formula, method, remark, energy of the lowest-energy site referenced to the adatom on the pristine sheet [eV]
Re adatom on free-standing graphene with a tetravacancy (one C and its three nearest neighbours removed), HSE06+rVV10 on r2SCAN+rVV10 geometries, the same calculation in r2SCAN+rVV10 missed its lab check, -6.37